DFT results

| Compound | Space group | Method | Remark | Result | lab value |
|---|---|---|---|---|---|
| CeAu₃Al₇ | R-3c, #167 | r2SCAN meta-GGA | - | shear modulus 70.6 GPa; Young's modulus 174 GPa; Poisson ratio 0.23; density 7.59 g/cm³; hydrostatic bulk modulus 107 GPa; universal anisotropy index 0.25 | - |
| Ag₂As₂O₇ | C2/m, #12 | r2SCAN meta-GGA | - | bulk modulus 77 GPa | - |
| Ca₅Zn₂Bi | I4/mcm, #140 | r2SCAN meta-GGA | - | states at the Fermi level 0.69 per eV per atom | - |
| RbUO₂(NO₃)₃ | R-3c, #167 | r2SCAN meta-GGA | - | r2SCAN gap without the coupling 3.05 eV | - |
| Ca4N2ClF | R-3m | r2SCAN meta-GGA | - | electrons per atom (filled shells, N 2p) 4.9; band centre from the valence band top (filled shells, N 2p) -0.44 eV; electrons per atom (filled shells, Cl 3p) 5.8; band centre from the valence band top (filled shells, Cl 3p) -4.73 eV; electrons per atom (filled shells, F 2p) 5.8; band centre from the valence band top (filled shells, F 2p) -6.11 eV | - |
| Bi₂Cu₂InO₄Se₂ | I4/mmm, #139 | r2SCAN+rVV10 | - | absorption of a small sphere in water (400 to 700 nm) 4.7 μm²/μm³; absorption of a small sphere in water (700 to 1350 nm) 8.5 μm²/μm³ | - |
| MgZr₂Rh₅B₂ | P4/mbm, #127 | r2SCAN meta-GGA | - | permittivity at 633 nm (ε1) -0.05; permittivity at 633 nm (ε2) 22 | - |
| Fe₄Al₁₃ | C2/m, #12 | r2SCAN meta-GGA | metallic, and in good metals electrons carry most of the heat | bulk over shear modulus 1.45; longitudinal sound speed 7.57 km/s; transverse sound speed 4.54 km/s; mean sound speed 5.03 km/s; Debye temperature 620 K; minimum lattice thermal conductivity 1.6 W/(m K) | - |
| Ni₃Cu | P-6m2, #187 | r2SCAN meta-GGA | - | resistivity times mean free path along worst axis 18.2 ×10⁻¹⁶ Ω m² | - |
| Ta₂NiGa₃ | P6₃/mmc, #194 | r2SCAN meta-GGA | - | unscreened plasma energy of free electrons 3.16 eV; least unscreened plasma energy over polarisations 2.47 eV; lowest plasmon 19.13 eV; sunlight absorbed by an opaque piece 46 %; daylight through a 10 nm film 21 %; width of hyperbolic range 0.00 eV | - |
| Ru5GaAl6 | Immm | r2SCAN meta-GGA | - | mean Bader basin volume (Ru) 22.9 Å³; mean Bader basin volume (Ga) 15.7 Å³; mean Bader basin volume (Al) 5.3 Å³ | - |
| Fe4Ga | I4/m | r2SCAN meta-GGA | - | resistivity times mean free path along worst axis 9.25 ×10⁻¹⁶ Ω m²; spin polarisation of current 76 % | - |
| TiTaAl | Pnma, #62 | r2SCAN meta-GGA | - | bulk modulus 149 GPa | - |
| SnPO3F | P21/c | r2SCAN+rVV10 | - | mean Bader charge (Sn) 1.54 e; mean Bader charge (P) 3.90 e; mean Bader charge (O) -1.53 e; mean Bader charge (F) -0.85 e | - |
| MnCo₃ | I4/mmm, #139 | r2SCAN meta-GGA | - | nearest neighbours (Co–Co) 2.46 Å; nearest neighbours (Mn–Co) 2.46 Å | - |
| ordered SrPt₂In₀.₅Ga₁.₅ | P-4m2, #115 | r2SCAN meta-GGA | - | electrons per atom (filled shells, Ga 4s) 1.3; band centre from the Fermi level (filled shells, Ga 4s) -6.73 eV; electrons per atom (filled shells, Ga 4p) 2.3; band centre from the Fermi level (filled shells, Ga 4p) -3.34 eV | - |
| Ba4PuNb3O12 | Im-3m | r2SCAN+U | - | electrons per atom (filled shells, Ba 5p) 5.9; band centre from the Fermi level (filled shells, Ba 5p) -14.16 eV; electrons per atom (filled shells, Pu 6d) 1.4; band centre from the Fermi level (filled shells, Pu 6d) -5.83 eV; electrons per atom (filled shells, Pu 5f) 5.2; band centre from the Fermi level (filled shells, Pu 5f) -1.32 eV | - |
| ordered K₀.₅Li₀.₅NpCl₄ | P-1, #2 | r2SCAN+U | - | calculated least direct gap 2.64 eV; calculated band gap with spin-orbit coupling 2.45 eV | - |
| Sc3RhPtGa3Ge | P-6 | r2SCAN meta-GGA | - | reflectance (450 nm) 49 %; reflectance (550 nm) 52 %; reflectance (633 nm) 53 %; reflectance (650 nm) 53 % | - |
| MgSO3·6H2O | R3 | r2SCAN+rVV10 | - | shear modulus 11.6 GPa; Young's modulus 31.4 GPa; Poisson ratio 0.36; density 1.78 g/cm³; hydrostatic bulk modulus 31.6 GPa; universal anisotropy index 1.2 | density 1.725 g/cm³ (hexagonal) |
| Ba₂CoO₄ | Pnma, #62 | r2SCAN+U | - | mean electron effective mass 14.00 m_e | - |
| Mo₂Pt₉Cu | P4/mmm, #123 | r2SCAN meta-GGA | - | sizes of spin moments (with spin-orbit coupling, Mo) 0.76 μB | - |
| BaPt2Sb2 | C2/m | HSE06 hybrid DFT | - | calculated band gap with spin-orbit coupling 0.00 eV | BaPt2Sb2 (CaBe2Ge2 type, P4/nmm): band gap 0 eV (a metal, no gap) |
| YAgMnCl₆ | P-31c, #163 | r2SCAN+U+rVV10 | - | electron mass (in the ab plane) 1.6 m_e; electron mass (along c) 1.5 m_e | - |